r2SCAN+rVV10 predicts that LiErIn2Cl6 (P21/c) has an electron band mass of 0.68 m₀.
r2SCAN predicts that rock-salt rubidium fluoride has an electron band mass of 0.49 m₀.
r2SCAN predicts that Li3(N2H4)(BH4)3 (P21) has an electron band mass of 1.00 m₀.
r2SCAN predicts that Na4(AsO4)(OH) (Pnma) has an electron band mass of 0.48 m₀.